{"compound": "amorphous Si3N4 with surface densities of 4.3 NH2 and 4.3 NH per nm²", "system": "reaction CF3COOH → O2CCF3* + H* (opening one of the surface's Si-N bonds), 1.16 nm² cell, gas at 10 Pa", "method": "transition-state theory on HSE06-D3(BJ)//r2SCAN+rVV10", "remark": "r2SCAN+rVV10 missed its lab check on sticking probabilities; its edge-sharing tetrahedra may be unusually reactive; one patch of a glass that a learned potential made; the product can fall back, so it assumes a further step that takes 1 s; the slab has a lower form; with estimated vibrations", "log10 of net reaction events per site per second at 150 °C, disregarding competing reactions": 2.0, "log10 of net reaction events per site per second at 250 °C, disregarding competing reactions": -1.0, "log10 of net reaction events per site per second at 350 °C, disregarding competing reactions": -3.0, "log10 of net reaction events per site per second at 450 °C, disregarding competing reactions": -4.5}
{"compound": "wurtzite AlN", "space_group": "P63mc", "system": "vacancy–C defect pair (V_N–C_N), in its lowest form at each charge", "method": "r2SCAN meta-GGA", "remark": "not checked against measurements", "minimum principal component of the elastic dipole tensor, charge state +1, Fermi level at the valence band maximum (positive for expansion) [eV]": 6.7, "second-largest principal value of the elastic dipole tensor P_ij at q = +1 with the Fermi level at the valence band edge (positive sign for expansion) [eV]": 6.8, "elastic dipole tensor, max. principal value (q = +1, E_F at VBM, > 0 for expansion) [eV]": 11.0}
{"compound": "the reaction SiHI* → SiI* + H* on Si-terminated ZrSi2(021) (axes c < a < b)", "method": "optB88-vdW//rev-vdW-DF2", "remark": "not checked against measurements", "energy change of the surface reaction, each species adsorbed on its own [eV]": -0.54}
{"compound": "t-phase HfO2 (space group P42/nmc) with 6.25 cation% Ti", "system": "clamped to the polar phase's (111) plane at +2% biaxial strain, in its own lowest orientation, one quasi-random Hf30Ti2O64 cell", "method": "GGA-PBEsol", "remark": "the same calculation in r2SCAN+rVV10 missed its lab check; the tetragonal cell is distorted, and is tetragonal only on average", "mean static dielectric constant at fixed strain": 41.8, "static ε^S_33 in the film frame, fourfold axis at ~55° to the film normal": 36.6, "lowest principal low-frequency permittivity at constant strain, electronic plus ionic": 19.8, "intermediate principal value of the clamped static dielectric tensor": 36.7, "largest principal static ε_r at constant strain": 68.9}
{"compound": "polar orthorhombic (Pca21) HfO2 with La on 6.25% of the cation sites and compensating vacancies on 1.56% of the O sites", "system": "(111) film at -1% biaxial strain, one quasi-random Hf30La2O63 cell", "method": "r2SCAN meta-GGA", "remark": "not checked against measurements", "unit-cell parameter a [Å]": 5.254, "unit-cell dimension along the b axis [Å]": 5.040, "c [Å]": 5.098}
{"compound": "melt-quenched amorphous InGaZnO4 (quench rate 3 K/ps)", "system": "Zn atom (neighbours O at 1.88, 1.91, 1.92 and 2.07 Å; nearest metal Zn at 2.89 Å; 2.64 Å from the defect) at an O vacancy (charge +1; the missing O was bonded to 1 In, 1 Ga and 2 Zn; nearest metals In at 1.7 Å, Ga at 2.0 Å, Zn at 2.3 Å, Zn at 2.6 Å and Ga at 3.5 Å)", "method": "r2SCAN meta-GGA", "remark": "a learned potential made the glass; this form is never the stable one in HSE06", "integrated s spin density within the atom's PAW sphere [electrons]": -0.002, "n_p↑ − n_p↓ within the atomic PAW sphere [electrons]": -0.001, "d-orbital spin population in the atom's PAW sphere [electrons]": 0.006}
{"compound": "wurtzite ZnO", "space_group": "P63mc", "system": "Sn on Zn's site next to a vacancy of Zn, charge +2, spin 1, about Cs symmetry, nucleus: Zn with 4 O at 1.97 to 1.98 Å, 3.55 Å from the atom with the most spin, mean of 2 alike", "method": "DD-PBE0 on HSE06 geometries", "⁶⁷Zn electric quadrupole coupling e²qQ/h [MHz]": -1.76, "Voronoi spin population of the atom [electrons]": -0.001}
{"compound": "alpha-quartz SiO2", "space_group": "P3221", "system": "P–F defect pair (P_Si–F_O), charge +1, spin 1/2, about C1 symmetry, nucleus: O with 1 P at 1.53 Å and 1 Si at 1.68 Å, 1.53 Å from the atom with the most spin", "method": "r2SCAN on HSE06 geometries", "remark": "this charge is never the stable one", "oxygen-17 quadrupole coupling constant (QCC) [MHz]": -6.96, "Voronoi spin population of the atom [electrons]": 0.103}